First-principles data

Task: estimate the RPBE//r2SCAN+rVV10 result for the reaction O-SiH2(NEt2)* + NH3 → O-SiH(NH2)(NEt2)* + H2 (co-reactant's ligand exchange; following O-H* + SiH2(NEt2)2 → O-SiH2(NEt2)* + HNEt2; the grafted Si is bonded to one O of the surface) on α-cristobalite SiO2(101) with 4.9 single silanols per nm² (1.63 nm² cell) (remark: not checked against measurements).
Answer: reactant E_ad (negative for exothermic adsorption) -0.35 eV, energy of reaction ΔE_r (reactants and products both separated) -0.47 eV, reaction energy from isolated reactants to adsorbed products (before desorption) -0.46 eV and gaseous product desorption energy -0.01 eV

Task: estimate the r2SCAN+rVV10 result for the reaction O-H* + AlMe3 → O-AlMe2* + CH4 (first ligand exchange) on amorphous Al2O3 with 7.2×10¹⁴ OH/cm² (periodic surface cell, 1.11 nm²) (remark: not checked against measurements; one patch of a glass that a learned potential made).
Answer: pre-reaction adsorption energy, negative when bound -1.87 eV, E_rxn (separated products vs. separated reactants) -3.37 eV, reaction energy from separated reactants to adsorbed products, before desorption -3.58 eV and product desorption energy 0.20 eV

Q: What does HSE06-D3(BJ)//r2SCAN+rVV10 give for the reaction SiH2Cl2(g) → SiHCl2* + H* (dissociative adsorption) at the two atoms of one dimer (bare Si and bare Si) on clean Si(001)-2×1 (2.36 nm² cell) (remark: not checked against measurements)?
A: The pre-reaction adsorption energy, negative when bound is -0.68 eV.

Task: estimate the RPBE//r2SCAN+rVV10 result for the etch step (*Ge)2(*GeH)Ge(OCH3) + H2O(g) → (*Ge)2Ge(OCH3)(OH) + *GeH2 (H2O breaking the Ge-Ge dimer bond) on Ge(100)-(2×1), with one H on each dimer atom (1.28 nm² cell) (remark: not checked against measurements).
Answer: initial-state adsorption energy E_ad (negative for binding) -0.07 eV and energy of reaction (infinitely separated reactants to product) 0.43 eV